low-cristobalite SiO2 (101) facet carrying trimethylsilyloxy groups at 2.4/nm² and OH at 2.4/nm², C atom (in C7H6O; bonded to 3 C) of reacted benzaldehyde (turned into C8H9O (with CH3 from the slab, on Si)), adsorbed at an areal density of 0.61/nm² by r²SCAN+rVV10 (remark: one of several forms of this termination; other products may be lower) -> lower end of the C–C bond-length range 1.39 Å, maximum bond distance r_max(C–C) 1.51 Å, height relative to the topmost heavy atom of the surface before adsorption -0.3 Å
OH/H-terminated Si(100)-(2×1) (one of each per dimer, all OH on the same side of the dimer row), C atom (in C5H2F6O2; bonded to 2 C and O) of reacted hexafluoroacetylacetone (enol) (inserted into a surface Si-Si bond), adsorbed at an areal density of 0.85/nm² by r²SCAN+rVV10 (remark: other products may be lower) -> lower end of the C–C bond-length range 1.33 Å, maximum bond distance r_max(C–C) 1.51 Å, C-O bond distance 1.35 Å, height relative to the topmost heavy atom of the surface before adsorption 1.6 Å